DFT results

BaMg₅Ga₂ (Immm) | PBEsol | bulk modulus 39 GPa
SiGeC₂ (Pmn2₁) | GFN1-xTB (tight binding) | bulk modulus 175 GPa
Li2CdSiTe3Se (Cm) | PBEsol | bulk modulus 31 GPa
Ti₂MoMn₃ (P4/mmm) | PET-OMat-S (machine-learned potential) | bulk modulus 192 GPa
VMo₄Sn (Cmmm) | MACE-MPA-0 (machine-learned potential) | bulk modulus 198 GPa
MgIrRhAl (F4̄3m) | PBEsol | bulk modulus 189 GPa
Cu₃NiSe₄ (P4̄3m) | MACE-MPA-0 (machine-learned potential) | bulk modulus 27 GPa
Co2Au10In3Sn (Cm) | PET-OMat-S (machine-learned potential) | bulk modulus 99 GPa
Ta₃Pd₂ (I4/mmm) | EAM (force field) | bulk modulus 171 GPa
Ca₂Au₂MgZn₃Ga₂ (C2) | PET-MAD-S 1.6 (machine-learned potential) | bulk modulus 67 GPa
YTi₂Ni₉ (R3̄m) | PBEsol | bulk modulus 189 GPa
Sc₈Co₃Au₃Cu₂ (I4/mmm) | PET-OMat-S (machine-learned potential) | bulk modulus 99 GPa